Calculated properties

4H-silicon carbide, F_C-Ti_Si associate, 4H polytype, charge 0, spin 1/2, on the hexagonal site of Si and the quasi-cubic site of C, about Cs symmetry, nucleus: Si with 3 C at 1.86 to 1.93 Å, 2.88 Å from the atom with the most spin, mean of 2 alike; DD-PBE0 on HSE06 geometries; net spin on the atom (in its Voronoi cell) 0.096 electrons
wurtzite gallium nitride, Mn_Ga-V_Ga associate, charge -2, spin 3/2, about Cs symmetry, nucleus: Mn with 4 N at 1.72 to 1.99 Å, part of the defect and with the most spin; r²SCAN on HSE06 geometries (remark: may be spin-contaminated); net spin on the atom (in its Voronoi cell) 3.001 electrons
ordered Hf0.5Zr0.5O2 in Pc, no. 7, La_Zr-Y_Zr associate, polar orthorhombic phase, Hf and Zr in alternate (001) planes, charge -1, spin 1/2, about C1 symmetry, nucleus: La with 8 O at 2.29 to 2.94 Å, part of the defect, 2.29 Å from the atom with the most spin; r²SCAN on HSE06 geometries (remark: this charge is never the stable one); net spin on the atom (in its Voronoi cell) 0.036 electrons
wurtzite aluminum nitride in P63mc, no. 186, Hf_Al-V_N associate, charge 0, spin 1, about Cs symmetry, nucleus: Hf with 4 N at 2.07 to 2.90 Å, part of the defect and with the most spin; PBEsol on HSE06 geometries; net spin on the atom (in its Voronoi cell) 0.634 electrons